{"compound": "RbAgMg2Sb2", "space_group": "P4mm", "method": "HISS", "remark": "doubtful: it includes the strain energy of another functional's geometry", "ΔE_mix vs. P4/nmm RbMgSb and P4/nmm AgMgSb [meV per atom]": 29.93}
{"compound": "BiZnRbF6", "space_group": "P312", "method": "DFT-PBEsol", "remark": "doubtful", "mh* (harmonic average over directions) [m0]": 7.704}